First-principles data

Formula	Symmetry	Case	Method	Remark	Maximum zone-center phonon frequency (no LO-TO splitting) [cm-1]
trigonal BaCo2F6	No. 162	+2.4% [11-20] uniaxial strain, lateral dimensions fixed	MACE-MPA-0 (machine-learned potential)	without LO-TO splitting	397